Computed values

GGA-PBEsol run on TaW4Cr4 in I4/mmm, at 3 gigapascals finished: DOS within ~0.2 eV of E_F = 0.553 states/eV per atom
rVV10 run on SrPtSb in P63/mmc finished: DOS within ~0.2 eV of E_F = 0.830 states/eV per atom
rVV10 run on NbCoSe2 in P-4m2, biaxially strained by +3.6% in the (001) plane, cell otherwise fixed finished: E_strain = 22.12 meV/atom, average in-plane normal stress (+ tensile, − compressive) = 4.288 GPa
r2SCAN+rVV10 run on tetradymite-type Bi2SeTe2 in R-3m finished: E_f = -0.34 eV atom⁻¹ [experiment: formation enthalpy = -112 kJ/mol, or -0.232 eV/atom]
GGA-PBEsol run on Sr2CrNbO6 in C2/m, spins antiparallel between neighbouring (001) planes finished: ρ = 5.760 g/cc, mean nearest-neighbour distance = 2.083 angstrom
SevenNet-l3i5 (machine-learned potential) run on LaAgOSe in P4/nmm finished: average volume per atom = 20.4 A^3/atom
AM05+U run on CuMoF6 in R-3 finished: net magnetic moment μ = 0.12 μB per atom
MACE-MPA-0 (machine-learned potential) run on CoCu3 in I4/mmm finished: elastic stiffness constant C44 = 90.26 GPa, Hill-averaged Poisson ratio = 0.319, longitudinal sound speed in the polycrystalline material = 4.984 km/s, polycrystalline transverse sound velocity = 2.571 km/s, Debye temperature Θ_D from the average sound velocity = 376.9 K
GGA-PBEsol run on Bi2ScS4Cl in C2/m, at 1.5 gigapascals finished: average volume per atom = 21.7 A^3/atom
HSE06 run on Cs2TeCl4I2 in I4/m finished: average volume per atom = 39.0 A^3/atom
rev-vdW-DF2 run on HfSn4S4Se6 in P3m1 finished: average volume per atom = 24.8 A^3/atom
GGA-PBEsol run on MnS in R-3m finished: effective mass of electrons = 0.71 m_e
GGA-PBEsol run on delafossite PdCoO2, [1-100]–[0001] shear strain: +1.5% finished: DOS within ~0.2 eV of E_F = 0.163 states/eV per atom, ⟨v_F⟩ = 5.254 10⁵ m/s, E_strain = 0.435 meV/atom, shear stress σ_s = 0.923 GPa
HSE06 run on Sr4ZnCdO6 in C2/m, at 4 gigapascals finished: theoretical min. direct gap = 2.215 eV
GGA-PBEsol run on ZnIn2S4, 2D slab (remark: doubtful) finished: mean 2D Young's modulus = 96.23 N/m
HSE06 run on PdCuSn4 in P4/mmm, with the lattice vectors of PdAgSn4 finished: elastic stiffness constant C33 = 80.66 GPa, elastic stiffness constant C44 = 14.79 GPa, Hill-averaged Poisson ratio = 0.391, longitudinal sound speed in the polycrystalline material = 3.063 km/s, polycrystalline transverse sound velocity = 1.296 km/s, Debye temperature Θ_D from the average sound velocity = 151.1 K
TM run on In6Al2O in Fm-3m (remark: doubtful: it includes the strain energy of another functional's geometry) finished: E_f = -0.04 eV atom⁻¹
HSE06 run on In2Al4N3As3 in P3m1, +3% shear strain between [0001] and [1-100] finished: DOS within ~0.4 eV of E_F = 0.043 states/eV per atom
r²SCAN run on Mg6Rh2Pt in P-3m1, +2% biaxial strain parallel to (0001) (remark: doubtful: two programs disagree under PBEsol) finished: 193 nm refractive index = 0.936
GGA-PBEsol run on BaNiSn2 in Cmcm finished: average volume per atom = 25.3 A^3/atom
rMS-RPBEl run on Co6AlGa in P4/mmm finished: DOS within ~0.2 eV of E_F = 0.741 states/eV per atom, spin polarisation near the Fermi level = -53.71 %, largest local spin magnetic moment μ_spin = 1.676 Bohr magnetons
r²SCAN run on Ba4N4ClF in C2 finished: unit-cell parameter a = 14.93 angstrom, unit-cell edge length b = 4.268 angstrom, length of lattice vector c = 7.125 angstrom, ρ = 4.955 g/cc, mean nearest-neighbour distance = 2.130 angstrom, interaxial angle β in the conventional cell = 103.1 degrees
GGA-PBEsol run on Au2ZnGa3 in P42/mcm finished: E_f = -0.21 eV atom⁻¹
r2SCAN+D3(BJ) run on C16H10HgN4O2 in P-1, at 4 gigapascals finished: hole effective mass (harmonic mean over directions) = 1.266 m_e